- FrMnSb (space group P4/nmm): GGA-PBEsol MCA energy density (+ easy axis, − easy plane) 1.046 MJ/m³, orbital moment m_orb of the most strongly magnetic element 0.046 μB, Poisson's ratio (Voigt–Reuss–Hill average) 0.186, polycrystalline longitudinal sound velocity 2.120 km/s, polycrystalline shear wave velocity 1.317 km/s, θ_D^el 134.7 K